## Fe8Mo3Ta (P3m1, trigonal)
r2SCAN meta-GGA results
magnetic moment: 1.74 μB per atom

## Mn2CuRbCl8 (P-3, trigonal)
HSE06 hybrid DFT results
theoretical bandgap: 0.76 eV